Calculations on an In atom (bonded to 6 O; to 5 O without the defect; 3.61 Å from the defect) at an O vacancy (charge 0; the missing O was bonded to 3 In and 1 Zn; nearest metals In at 1.2 Å, In at 2.2 Å, In at 2.4 Å, Zn at 2.6 Å and In at 3.6 Å) in indium zinc oxide (amorphous, 2 In per 1 Zn) with HSE06 on r2SCAN geometries (remark: such values missed their lab check, which had only other elements; a learned potential made the glass; it may ionize in a larger cell) yield a quadrupole coupling C_Q of ¹¹⁵In of 144 MHz.

With r2SCAN with semicore states, we obtain for an In atom (bonded to 6 O at 2.16 to 2.31 Å) in amorphous In-Ga oxide (In:Ga = 2:1) (defect-free, quenched sample 8) (remark: such values missed their lab check, which had only other elements; a learned potential made the glass) a quadrupole coupling C_Q of ¹¹⁵In of 237 MHz.

Calculations on an In atom (bonded to 5 O; to 6 O without the defect; 2.40 Å from the defect) at an O vacancy (charge +2; the missing O was bonded to 4 In; nearest metals In at 2.1 Å, In at 2.2 Å, In at 2.4 Å, In at 2.6 Å and In at 3.5 Å) in indium gallium oxide (amorphous, 3 In per 1 Ga) with HSE06 on r2SCAN geometries (remark: such values missed their lab check, which had only other elements; a learned potential made the glass; the structure isn't a minimum in HSE06) yield a quadrupole coupling C_Q of ¹¹⁵In of -160 MHz.

With HSE06 on r2SCAN geometries, we obtain for an In atom (bonded to 6 O; to 5 O without the defect; 2.73 Å from the defect) at an O vacancy (charge +2; the missing O was bonded to 3 In and 1 Zn; nearest metals In at 2.2 Å, In at 2.3 Å, Zn at 2.7 Å, In at 2.7 Å and In at 3.4 Å) in indium zinc oxide (amorphous, 5 In per 1 Zn) (remark: such values missed their lab check, which had only other elements; a learned potential made the glass) a quadrupole coupling C_Q of ¹¹⁵In of 290 MHz.

With HSE06 on r2SCAN geometries, we obtain for an In atom (bonded to 6 O; 3.48 Å from the defect) at an O vacancy holding two H (charge 0; as two H on metals; the missing O was bonded to 4 In; nearest metals In at 2.1 Å, In at 2.2 Å, In at 2.4 Å, In at 2.9 Å and In at 3.9 Å) in a-In2O3 (remark: such values missed their lab check, which had only other elements; a learned potential made the glass) a quadrupole coupling C_Q of ¹¹⁵In of 135 MHz.

Calculations on an In atom (bonded to 6 O; 3.89 Å from the defect) at an O vacancy (charge +2; the missing O was bonded to 3 In and 1 Ga; nearest metals Ga at 2.3 Å, In at 2.6 Å, In at 2.6 Å, In at 2.6 Å and Zn at 2.7 Å) in amorphous In-Ga-Zn oxide (In:Ga:Zn = 4:1:1) with HSE06 on r2SCAN geometries (remark: such values missed their lab check, which had only other elements; a learned potential made the glass) yield a quadrupole coupling C_Q of ¹¹⁵In of -278 MHz.

Calculations on an In atom (bonded to 6 O; 3.75 Å from the defect) at an O vacancy holding two H (charge 0; as two H on metals; the missing O was bonded to 2 In and 1 Ga; nearest metals In at 1.8 Å, Ga at 2.0 Å, In at 2.9 Å, Zn at 3.1 Å and In at 3.3 Å) in a-In–Ga–Zn–O with cation ratio In:Ga:Zn = 3:1:1 with DFT (r2SCAN) (remark: such values missed their lab check, which had only other elements; a learned potential made the glass; includes a lasting rearrangement of the glass) yield a quadrupole coupling C_Q of ¹¹⁵In of 137 MHz and a field-gradient asymmetry η of 0.20.